DFT results

compound & space group & system & method & remark & result \\
\hline
Cd$_2$GeSiAs$_4$ & I-4 & electrons & HSE06 with spin–orbit coupling & - & thermopower at 900 K for a doping level of 1e+18 cm⁻³ -338 μV/K; thermopower at 900 K for a doping level of 1e+19 cm⁻³ -181 μV/K; thermopower at 900 K for a doping level of 1e+20 cm⁻³ -128 μV/K \\
magnesium palladium oxide Mg$_2$PdO$_4$ & Imma & holes & r2SCAN with spin–orbit coupling & The undoped crystal's own electrons and holes change the coefficient by 10 μV/K or more up to 10¹⁹ per cm³ at 900 K, and the second set's often at heavier doping and lower temperature too. Those values hang on the gap, and on giving electrons and holes the same relaxation time. r2SCAN usually makes a gap too narrow. HSE06 gives these bands a gap of 2.47 eV & thermopower at 900 K for a doping level of 1e+18 cm⁻³ 278 μV/K; thermopower at 900 K for a doping level of 1e+19 cm⁻³ 560 μV/K; thermopower at 900 K for a doping level of 1e+20 cm⁻³ 374 μV/K; thermopower at 900 K for a doping level of 1e+21 cm⁻³ 184 μV/K \\
mercury cadmium telluride HgCd$_3$Te$_4$ & P-4m2 & holes & HSE06 with spin–orbit coupling & - & thermopower at 900 K for a doping level of 1e+18 cm⁻³ 555 μV/K; thermopower at 900 K for a doping level of 1e+19 cm⁻³ 402 μV/K; thermopower at 900 K for a doping level of 1e+20 cm⁻³ 212 μV/K; thermopower at 900 K for a doping level of 1e+21 cm⁻³ 80 μV/K \\
La3ScO6 & R-3 & holes & HSE06 with spin–orbit coupling & The holes are so heavy that they may hop rather than move in bands, which the calculation assumes & thermopower at 900 K for a doping level of 1e+18 cm⁻³ 863 μV/K; thermopower at 900 K for a doping level of 1e+19 cm⁻³ 664 μV/K; thermopower at 900 K for a doping level of 1e+20 cm⁻³ 466 μV/K; thermopower at 900 K for a doping level of 1e+21 cm⁻³ 268 μV/K \\
CaPdTeO$_6$ & P-31c & electrons & HSE06 with spin–orbit coupling & - & thermopower at 900 K for a doping level of 1e+18 cm⁻³ -842 μV/K; thermopower at 900 K for a doping level of 1e+19 cm⁻³ -644 μV/K; thermopower at 900 K for a doping level of 1e+20 cm⁻³ -445 μV/K; thermopower at 900 K for a doping level of 1e+21 cm⁻³ -244 μV/K \\
Al$_2$SeO$_6$ & Pnnm & electrons & HSE06 with spin–orbit coupling & - & thermopower at 900 K for a doping level of 1e+18 cm⁻³ -670 μV/K; thermopower at 900 K for a doping level of 1e+19 cm⁻³ -473 μV/K; thermopower at 900 K for a doping level of 1e+20 cm⁻³ -288 μV/K; thermopower at 900 K for a doping level of 1e+21 cm⁻³ -151 μV/K \\
Ga$_5$As$_2$PS$_3$ & Pmm2 & electrons & r2SCAN with spin–orbit coupling & - & thermopower at 900 K for a doping level of 1e+18 cm⁻³ -528 μV/K; thermopower at 900 K for a doping level of 1e+19 cm⁻³ -336 μV/K; thermopower at 900 K for a doping level of 1e+20 cm⁻³ -174 μV/K \\
C$_{10}$H$_{16}$Li$_4$N$_2$O$_{10}$ & P-1 & electrons & r2SCAN with spin–orbit coupling & The electrons are so heavy that they may hop rather than move in bands, which the calculation assumes & thermopower at 900 K for a doping level of 1e+18 cm⁻³ -784 μV/K; thermopower at 900 K for a doping level of 1e+19 cm⁻³ -585 μV/K; thermopower at 900 K for a doping level of 1e+20 cm⁻³ -386 μV/K; thermopower at 900 K for a doping level of 1e+21 cm⁻³ -181 μV/K \\
lutetium tantalum oxide Lu$_3$TaO$_7$ & P-1 & holes & HSE06 with spin–orbit coupling & - & thermopower at 900 K for a doping level of 1e+18 cm⁻³ 795 μV/K; thermopower at 900 K for a doping level of 1e+19 cm⁻³ 596 μV/K; thermopower at 900 K for a doping level of 1e+20 cm⁻³ 399 μV/K; thermopower at 900 K for a doping level of 1e+21 cm⁻³ 205 μV/K \\
Ba2MgBi2 & Ibam & electrons & r2SCAN with spin–orbit coupling & The undoped crystal's own electrons and holes change the coefficient by 10 μV/K or more up to 10¹⁸ per cm³ at 600 K and up to 10¹⁹ at 900 K, and the second set's often at heavier doping and lower temperature too. Those values hang on the gap, and on giving electrons and holes the same relaxation time. r2SCAN usually makes a gap too narrow. HSE06 gives these bands a gap of 0.51 eV & thermopower at 900 K for a doping level of 1e+18 cm⁻³ -35 μV/K; thermopower at 900 K for a doping level of 1e+19 cm⁻³ -212 μV/K; thermopower at 900 K for a doping level of 1e+20 cm⁻³ -266 μV/K; thermopower at 900 K for a doping level of 1e+21 cm⁻³ -119 μV/K \\
magnesium zinc nitride Mg$_2$ZnN$_2$ & C2/m & holes & r2SCAN with spin–orbit coupling & The undoped crystal's own electrons and holes change the coefficient by 10 μV/K or more up to 10¹⁹ per cm³ at 900 K, and the second set's often at heavier doping and lower temperature too. Those values hang on the gap, and on giving electrons and holes the same relaxation time. r2SCAN usually makes a gap too narrow. HSE06 gives these bands a gap of 1.71 eV & thermopower at 900 K for a doping level of 1e+18 cm⁻³ 190 μV/K; thermopower at 900 K for a doping level of 1e+19 cm⁻³ 621 μV/K; thermopower at 900 K for a doping level of 1e+20 cm⁻³ 435 μV/K; thermopower at 900 K for a doping level of 1e+21 cm⁻³ 234 μV/K \\
orthorhombic NaTaO$_3$ & Pnma & holes & HSE06 with spin–orbit coupling & - & thermopower at 900 K for a doping level of 1e+18 cm⁻³ 907 μV/K; thermopower at 900 K for a doping level of 1e+19 cm⁻³ 708 μV/K; thermopower at 900 K for a doping level of 1e+20 cm⁻³ 510 μV/K; thermopower at 900 K for a doping level of 1e+21 cm⁻³ 311 μV/K \\
BaBiO$_2$Cl & Cmcm & electrons & HSE06 with spin–orbit coupling & - & thermopower at 900 K for a doping level of 1e+18 cm⁻³ -712 μV/K; thermopower at 900 K for a doping level of 1e+19 cm⁻³ -514 μV/K; thermopower at 900 K for a doping level of 1e+20 cm⁻³ -316 μV/K; thermopower at 900 K for a doping level of 1e+21 cm⁻³ -125 μV/K \\
intermetallic TbAuSn & P6$_3$mc & holes & HSE06 & - & thermopower at 900 K for a doping level of 1e+18 cm⁻³ -19 μV/K; thermopower at 900 K for a doping level of 1e+19 cm⁻³ -19 μV/K; thermopower at 900 K for a doping level of 1e+20 cm⁻³ -12 μV/K; thermopower at 900 K for a doping level of 1e+21 cm⁻³ 22 μV/K \\
strontium scandium iridium oxide Sr$_3$ScIrO$_6$ & R-3c & holes & r2SCAN with spin–orbit coupling & The holes are so heavy that they may hop rather than move in bands, which the calculation assumes & thermopower at 900 K for a doping level of 1e+18 cm⁻³ 812 μV/K; thermopower at 900 K for a doping level of 1e+19 cm⁻³ 614 μV/K; thermopower at 900 K for a doping level of 1e+20 cm⁻³ 415 μV/K; thermopower at 900 K for a doping level of 1e+21 cm⁻³ 212 μV/K \\
intermetallic ScNbCo$_2$Bi$_2$ & Pmn2$_1$ & holes & HSE06 with spin–orbit coupling & - & thermopower at 900 K for a doping level of 1e+18 cm⁻³ 452 μV/K; thermopower at 900 K for a doping level of 1e+19 cm⁻³ 480 μV/K; thermopower at 900 K for a doping level of 1e+20 cm⁻³ 292 μV/K; thermopower at 900 K for a doping level of 1e+21 cm⁻³ 137 μV/K \\